Computed values

Hf2Te3Se (Cm)
functional: DFT (PBEsol)
remark: doubtful: it includes the strain energy of another functional's geometry
enthalpy of mixing ΔH_mix from the P-3m1 end members HfSe2 and HfTe2: 4.416 meV atom⁻¹

Hf2TeSe3 (#8)
functional: MS2
remark: doubtful: it includes the strain energy of another functional's geometry
enthalpy of mixing ΔH_mix from the P-3m1 end members HfSe2 and HfTe2: 5.604 meV atom⁻¹